At the GGA-PBEsol level, cubic TaKO3 (Pm-3m, No. 221) shows a lowest zone-centre optic mode frequency (negative when imaginary) of 49.66 cm^-1.

At the MACE-MPA-0 (machine-learned potential) level, wurtzite CdO (P63mc, No. 186) (+2% uniaxial strain along [1-100], other dimensions held) shows a lowest zone-centre optic mode frequency (negative when imaginary) of 57.65 cm^-1.

At the r²SCAN level, monoclinic BiLuO4 (C2/c, No. 15) shows a lowest zone-centre optic mode frequency (negative when imaginary) of 83.86 cm^-1, a Tr(κL)/3 at 300 K of 3.649 W/m·K and an orientation-averaged phonon thermal conductivity at 300 K for isotopically pure material of 3.651 W/m·K.

According to r²SCAN, rhombohedral Sn2LaNaO6 (R3, No. 146) (on the lattice of NaLaTi2O6) has a lowest zone-centre optic mode frequency (negative when imaginary) of 27.51 cm^-1.